{"formula": "ScTiN2", "sg": "#166", "xc": "r2SCAN", "ΔE (chalcopyrite − this phase) [meV/atom]": 351}
{"formula": "RbIrS2", "sg": "#166", "xc": "r2SCAN", "ΔE (chalcopyrite − this phase) [meV/atom]": 146}
{"formula": "KIrS2", "sg": "#166", "xc": "r2SCAN", "ΔE (chalcopyrite − this phase) [meV/atom]": 180}